Simulation summary

1. carbon (C) (space group Fd-3m), copper at a substitutional site, charge -2, spin 1/2, about Cs symmetry, nucleus: C with 4 C at 1.53 to 1.55 Å, 3.87 Å from the atom with the most spin, mean of 2 alike: r2SCAN on HSE06 geometries (remark: in a test radical the isotropic part was over 25% off the all-electron value) A_iso(¹³C) 17.8 MHz, b(¹³C) (where A∥ = a + 2b) 1.73 MHz
2. 4H-silicon carbide, defect pair of a silicon vacancy and phosphorus replacing silicon, 4H polytype, charge -2, spin 1/2, on the hexagonal site of Si and the quasi-cubic site of Si, about C1 symmetry, nucleus: C with 4 Si at 1.87 to 1.91 Å, 2.93 Å from the atom with the most spin: PBEsol on HSE06 geometries A_iso(¹³C) 13.4 MHz, b(¹³C) (where A∥ = a + 2b) 2.97 MHz, Voronoi spin population of the atom 0.028 electrons